PBE run on PtNiAl3 (space group P3m1, no. 156), ε_[1-100] = -0.8%, uniaxial finished: cell parameter a = 4.124 Å, lattice parameter c = 5.093 Å, crystal density = 7.369 g/cm^3, avg. NN distance r_NN = 2.486 Å, shortest Al nearest-neighbour distance = 2.461 Å, largest Al–ligand distance in the first coordination shell = 3.094 Å
PBEsol run on Zr3TiN4 (space group Imma, no. 74) finished: heat of formation = -1.9 eV atom⁻¹
vdW-DF-cx run on V2MnRu (space group P4/mmm) finished: heat of formation = -0.3 eV atom⁻¹
PBEsol run on Nb4C3Al MAX phase finished: heat of formation = -0.7 eV atom⁻¹